Within HSE06, a (11-20) film of NbRuCo (about 8 Å thick, with Al for the outermost Co) is found to have a density of states within about 0.2 eV of the Fermi energy of 0.438 states/eV per atom.

Within r²SCAN, a (1 1 0) slab of tetragonal ordered Hf0.6Zr0.4C (#139) (4.6 Å thick film) is found to have a mean nearest-neighbor separation of 2.202 angstrom, a z_max − z_min of the slab's atomic positions of 2.245 angstrom and a shortest nearest-neighbor distance of 2.177 angstrom.

Within PBEsol, Fe substituting for Ni (6-fold site) in MnNi5Se8 (I-4m2) (1 in 10) (remark: doubtful) is found to have a density of states within about 0.4 eV of the Fermi energy of 0.653 states/eV per atom, a near-EF spin polarization of -11.65 %, a total magnetization of the cell of 2.895 μ_B and a largest on-site spin moment of 2.677 μ_B.

A substitutional Rh impurity at the Sr site (Rh_Sr) in tetragonal strontium orthostannate (#138) (1 out of 8) was studied in r2SCAN+D3(BJ)-ATM (remark: doubtful: differences from other cells or methods may come from unequal k-meshes, smearings or other settings), where its largest on-site spin moment equals 0.667 μ_B.

The (10-10) surface of SrMg2Ag2Sn2 (R-3m) (4.1 Å film) was studied in r²SCAN, where its mean nearest-neighbor separation equals 2.811 angstrom, its z_max − z_min of the slab's atomic positions equals 3.647 angstrom and its shortest nearest-neighbor distance equals 2.618 angstrom.

The (110) surface of Sc5Ru4In (P4/mmm) (4.5 Å film) was studied in LDA (remark: doubtful), where its density of states within about 0.2 eV of the Fermi energy equals 0.770 states/eV per atom.

Within r²SCAN, triclinic Ga2MgSSeTe2 (#1) is found to have a harmonic mean of the directional hole effective masses of 0.803 m_0, a Hill-averaged shear modulus GH of 18.85 GPa, a Young's modulus E in the Hill approximation of 47.88 GPa, a mixing energy relative to MgGa2Se2Te2 and MgGa2S2Te2 in the P1 structure of 0.971 meV atom⁻¹, a Poisson's ratio (Hill) of 0.270 and an isotropic aggregate VP of 3.662 km s⁻¹.

A (1 0 0) slab of tetragonal Ba-Ca-Zn compound BaCaZn (#107) (13.5 Å thick film) was studied in LDA, where its surface energy γ equals 0.93 J/m^2.

Within r²SCAN, tetragonal B2GeMn5 (#140) is found to have a density of states within about 0.4 eV of the Fermi energy of 0.522 states/eV per atom, a near-EF spin polarization of 24.23 % and a largest on-site spin moment of 2.822 μ_B.

A neutral Si vacancy (site 5 of 9) in Sn2GeSi9 (Pmm2) (48-atom cell) was studied in r²SCAN, where its average displacement of first-nearest-neighbor atoms away from the defect site equals -0.117 angstrom and its largest host-atom relaxation distance equals 0.218 angstrom.

hexagonal hafnium chromium phosphide (HfCrP) (#189) was studied in PET-OMat-S (machine-learned potential), where its formation energy from the elements equals -0.94 eV atom⁻¹.

Within LDA, trigonal diiron silicide (#164) is found to have a density of states within about 0.4 eV of the Fermi energy of 0.814 states/eV per atom, a near-EF spin polarization of 6.05 % and a largest on-site spin moment of 2.432 μ_B.

MnFeCo6Ga4 (I4/mmm) was studied in TM (remark: doubtful: it includes the strain energy of another functional's geometry), where its formation energy from the elements equals -0.31 eV atom⁻¹.

Within evGW@r2SCAN, a substitutional Sn impurity at the Si site (Sn_Si) in thortveitite-type yttrium pyrosilicate (1 out of 6) is found to have a calculated max. energy gap near EF of 7.359 eV and a calculated E_LUMO − E_HOMO of 7.359 eV.

monoclinic ordered Ba0.2Ca0.8Te0.2Se0.8 (#12) was studied in r2SCAN+SOC (remark: doubtful: it includes the strain energy of another functional's geometry), where its formation energy from the elements equals -2.22 eV atom⁻¹.

Within HSE06, a (1 1 0) slab of FeB-type titanium monosilicide (#62) (7.9 Å thick film) (remark: doubtful: it includes the strain energy of another functional's geometry) is found to have a surface energy γ of 1.98 J/m^2.